{"compound": "Hf₀.₅Zr₀.₅O₂:Y (Pca2₁, 12.5% cation-site substitution, 3.12% of O sites vacant for charge balance)", "system": "clamped to the polar phase's (111) plane at -2% biaxial strain, in its own lowest orientation, one quasi-random Hf14Zr14Y4O62 cell", "method": "r2SCAN+rVV10", "effective coordination number of Y": 6.9, "average bond length of Y [Å]": 2.279, "effective coordination number of Hf": 6.5, "average bond length of Hf [Å]": 2.112, "effective coordination number of Zr": 6.6, "average bond length of Zr [Å]": 2.134}
{"compound": "Y,Cl-codoped polar orthorhombic ZrO₂ (Pca2₁) with Y on 3.12% of cation sites and Cl on 1.56% of anion sites", "system": "stress-free, one quasi-random Zr31YO63Cl cell", "method": "r2SCAN+rVV10", "effective coordination number of Y": 6.9, "average bond length of Y [Å]": 2.290, "effective coordination number of Zr": 6.7, "average bond length of Zr [Å]": 2.149, "effective coordination number of O": 3.4, "average bond length of O [Å]": 2.150}